Simulation summary

Task: estimate the r²SCAN result for SrCaV<sub>2</sub>O<sub>6</sub> (strontium calcium vanadium oxide) in Pmn2<sub>1</sub> (wavelength: 633, thickness: 10).
Answer: reflectance contrast between polarisations at 633 nm 0 points, average 400–700 nm optical absorption per particle volume for a small spherical nanoparticle in water 2.2 μm² per μm³, average 700–1350 nm optical absorption per particle volume for a small spherical nanoparticle in water 21.4 μm² per μm³ and mean imaginary relative permittivity ε″ due to interband transitions in the 800–2500 nm range 1.2

Task: estimate the r²SCAN result for Ca3LaO4 in R-3m.
Answer: reflectance contrast between polarisations at 633 nm 25 points, mean imaginary relative permittivity ε″ due to interband transitions in the 800–2500 nm range 0.4, average 700–1350 nm optical absorption per particle volume for a small spherical nanoparticle in water 25.3 μm² per μm³ and average 400–700 nm optical absorption per particle volume for a small spherical nanoparticle in water 11.5 μm² per μm³